At the transition-state theory on r2SCAN+rVV10 level, the reaction GeH4(g) + Cl* → GeH3* + HCl(g) (exchange with a surface group; the two bonds swap partners) at a surface Si atom on Cl-passivated Si(111) (cell area 1.15 nm²) (remark: not checked against measurements) shows a log10(r/s⁻¹) per free site from the gas at 1 Torr and 400 °C of -20.3, a log10(r/s⁻¹) per free site from the gas at 1 Torr and 600 °C of -14.9, a log10(r/s⁻¹) per free site from the gas at 1 Torr and 800 °C of -11.4 and a log10(r/s⁻¹) per free site from the gas at 1 Torr and 1000 °C of -9.0.